First-principles data

Q: What does HSE06 hybrid DFT give for In$_2$S$_5$ZnZr (space group P3m1)?
A: The computed E$_g$^dir is 1.10 eV.

Q: What does HSE06 hybrid DFT give for GeNa$_3$S$_3$ (space group R$\bar{3}$)?
A: The computed E$_g$^dir is 3.33 eV.